First-principles data

Crystal  Space group  System  Functional  Remark  Result
Cd₂Ti₂SnO₈  C2/m, monoclinic  -  SevenNet-0 (machine-learned potential)  -  volume 13 Å³ per atom
Ca₃W₂N₆  I4/mmm, tetragonal  biaxial ε∥ = -1%, (001) plane  DFT-r2SCAN  -  volume 13 Å³ per atom
Li₂CaPbCl₆  R3, rhombohedral  uniaxial strain ε = +3% along [0001]  WC  -  computed band gap 4.2 eV
HfSb  P6₃/mmc, hexagonal  -  DFT-PBEsol  -  formation energy -0.5 eV per atom
V₃MoC₄  P4/mmm, tetragonal  using the V₃CrC₄ cell parameters  DFT-PBEsol  -  bulk modulus 432 GPa
In₃Al₃P₅Sb  P3m1, trigonal  -  DFT-HSE06  doubtful  computed band gap 0.2 eV
Sb₄Te₃  R3̄m, rhombohedral  uniaxial strain ε = -4.5% along [112̄0]  MACE-MPA-0 (machine-learned potential)  -  energy relative to the unstrained cell 7.993 meV/atom; uniaxial stress, positive in tension -1.712 GPa
InGa3BAs5  R3m  -  DFT-PBEsol  -  volume 22 Å³ per atom